compound & case & functional & remark & energy of segregation from the same kind of site in bulk NiSi to the most stable site (negative if bound) [eV] \\
\hline
P_Si substitutional defect at the (101) twin boundary of MnP-type NiSi & 0.99 solute atoms/nm² & PBEsol & not checked against measurements; a lower structure may exist & -0.21 \\